Computed values

| formula | symmetry | system | theory | formation energy [eV/atom] |
|---|---|---|---|---|
| C1 N1 Tc3 | P63mc | - | r2SCAN meta-GGA | -0.06 |
| ZnBeBPN4 | I-4 | - | r2SCAN meta-GGA | -0.87 |
| In2 Sn5 V3 | Amm2 | spin-restricted | r2SCAN meta-GGA | -0.01 |
| Mn2 Rh2 S5 | P3m1 | - | r2SCAN+rVV10 | -0.81 |
| Ce1 Cl3 Cs1 | Pnma | - | r2SCAN+U | -2.31 |
| In2 Sb1 Se5 | C2/m | - | r2SCAN+rVV10 | -0.41 |
| La1 N4 Sc1 Sr3 | P-1 | - | r2SCAN meta-GGA | -1.17 |
| Ir1 O7 V2 | Pa-3 | - | r2SCAN+rVV10 | -1.96 |